compound & case & functional & remark & result \\
\hline
Ga vacancy near the interface of Al2O3 on GaN(0001) & 0.8 Å into the GaN from interface 1, the Ga face, (0001), of GaN against Al2O3, at a site bonded to 3 N + 1 O, Fermi level at the VBM of GaN, against α-Ga & HSE06 & one site in one model; the defect moves or rebonds away from this site; includes a wider rearrangement of the stack; not converged with the cell's size; a hybrid's energy for a metal is a doubtful reference; not checked against measurements & defect formation energy in charge state +4 1.73 eV; defect formation energy in charge state +3 1.95 eV; defect formation energy in charge state +2 3.52 eV; defect formation energy in charge state +1 5.47 eV \\
atomic H adsorbed on Al/Ni-terminated NiAl(110) precovered with 8.5 CH3 per nm² & 0.94 nm² surface supercell & r2SCAN+rVV10//rev-vdW-DF2 & the same calculation in rev-vdW-DF2 missed its lab check on clean surfaces & ΔEf (vs. H2(g)) -0.28 eV; ΔΔE_ads vs. clean surface (positive = weaker binding) 0.17 eV \\